DFT results

Formula	Symmetry	Method	Result
Al$_{3}$V$_{2}$Ti$_{4}$C$_{3}$	C2/c	DFT-r2SCAN	first-neighbor distance r(V–C) 2.02 angstrom; first-neighbor distance r(Ti–C) 2.10 angstrom; first-neighbor distance r(V–Al) 2.81 angstrom
ThGaInBr$_{6}$	P$\bar{3}$1c	r2SCAN+rVV10	first-neighbor distance r(Th–Br) 2.85 angstrom; first-neighbor distance r(Ga–Br) 3.06 angstrom; first-neighbor distance r(In–Br) 3.24 angstrom
GaYCa$_{2}$O	P4/mmm	DFT-r2SCAN	first-neighbor distance r(Ca–O) 2.34 angstrom; first-neighbor distance r(Y–O) 2.40 angstrom; first-neighbor distance r(Y–Ga) 3.31 angstrom
Fe4RhIr	C2/m	DFT-r2SCAN	nearest-neighbour spacing d(Fe–Fe) 2.52 angstrom; first-neighbor distance r(Fe–Ir) 2.58 angstrom; first-neighbor distance r(Fe–Rh) 2.58 angstrom
Ce4Rh12Si	Im-3m	DFT-r2SCAN	first-neighbor distance r(Rh–Si) 2.30 angstrom; nearest-neighbour spacing d(Rh–Rh) 2.75 angstrom; first-neighbor distance r(Ce–Rh) 2.91 angstrom
K$_{4}$RbCs$_{3}$Br$_{8}$	R$\bar{3}$m	r2SCAN+rVV10	first-neighbor distance r(K–Br) 3.29 angstrom; first-neighbor distance r(Rb–Br) 3.48 angstrom; first-neighbor distance r(Cs–Br) 3.55 angstrom
Cs2SrGeCl6	Fm-3m	r2SCAN+rVV10	first-neighbor distance r(Ge–Cl) 2.63 angstrom; first-neighbor distance r(Sr–Cl) 2.81 angstrom; first-neighbor distance r(Cs–Cl) 3.85 angstrom
Ca3Rh4Ga2	C2/m	DFT-r2SCAN	first-neighbor distance r(Rh–Ga) 2.48 angstrom; first-neighbor distance r(Ca–Rh) 2.89 angstrom